First-principles data

compound; symmetry; case; functional; remark; result
RuZr; Pm-3m; lattice parameters set to TiRu values; PBE; -; "density of states within about 0.2 eV of the Fermi level 0.297 states/eV per atom; mean Fermi velocity 8.449 10⁵ m/s"
dhcp Ag; -; initially P63/mmc; PBE; -; density of states within about 0.2 eV of the Fermi level 0.278 states/eV per atom
kotulskite (PdTe); -; -; r²SCAN+rVV10; -; "density of states within about 0.2 eV of the Fermi level 0.483 states/eV per atom; mean Fermi velocity 5.914 10⁵ m/s"
CaGe; Cmcm; -; PBE; -; "density of states within about 0.2 eV of the Fermi level 0.429 states/eV per atom; mean Fermi velocity 4.311 10⁵ m/s"
antiperovskite InNi3N; -; -; LDA; -; density of states within about 0.2 eV of the Fermi level 0.371 states/eV per atom
NiTe; P63/mmc; on the lattice of PdTe; WC+SOC; doubtful; density of states within about 0.2 eV of the Fermi level 0.694 states/eV per atom
B11 AgZr; -; under uniaxial strain of +2.4% in the [110] direction; LDA (VWN); -; "density of states within about 0.2 eV of the Fermi level 0.574 states/eV per atom; mean Fermi velocity 4.651 10⁵ m/s"
Hf2Ge; I4/mcm; biaxially strained by -0.75% in the (001) plane; r²SCAN; -; "density of states within about 0.2 eV of the Fermi level 0.346 states/eV per atom; energy relative to the unstrained cell 2.041 meV/atom; mean in-plane stress, positive in tension -2.350 GPa"
AlSrSi; P-6m2; -; PW91; -; "density of states within about 0.2 eV of the Fermi level 0.409 states/eV per atom; mean Fermi velocity 5.755 10⁵ m/s"
fcc VH2; -; -; revPBE; -; "density of states within about 0.2 eV of the Fermi level 0.466 states/eV per atom; mean Fermi velocity 3.424 10⁵ m/s"
δ-TiH2; -; biaxially strained by +2% in the (001) plane; r²SCAN; -; "density of states within about 0.2 eV of the Fermi level 0.377 states/eV per atom; Drude plasma energy (mean over directions) 3.186 eV; Drude plasma energy (in the basal plane) 3.136 eV; Drude plasma energy (along c) 3.283 eV; resistivity times mean free path, ρλ (mean over directions) 15.38 10⁻¹⁶ Ω m²; resistivity times mean free path, ρλ (in the basal plane) 15.94 10⁻¹⁶ Ω m²"
AlAgTi; I4mm; lattice parameters set to TiCuAl values; r²SCAN; -; "density of states within about 0.2 eV of the Fermi level 0.515 states/eV per atom; mean Fermi velocity 4.048 10⁵ m/s; Drude plasma energy (mean over directions) 4.292 eV; Drude plasma energy (in the basal plane) 4.287 eV; Drude plasma energy (along c) 4.301 eV; resistivity times mean free path, ρλ (mean over directions) 12.14 10⁻¹⁶ Ω m²"
AgSn; I41/amd; -; WC; -; "density of states within about 0.2 eV of the Fermi level 0.361 states/eV per atom; mean Fermi velocity 10.50 10⁵ m/s"
Zr2Ir; I4/mcm; -; LDA; -; density of states within about 0.2 eV of the Fermi level 1.191 states/eV per atom
H-phase Ti2CS; -; biaxially strained by -1% in the (0001) plane; PBEsol; -; "density of states within about 0.2 eV of the Fermi level 0.223 states/eV per atom; energy relative to the unstrained cell 2.963 meV/atom; mean in-plane stress, positive in tension -4.091 GPa"
Ta3W; P4/mmm; lattice parameters set to WMo3 values; PW91; -; "density of states within about 0.2 eV of the Fermi level 0.926 states/eV per atom; mean Fermi velocity 6.381 10⁵ m/s"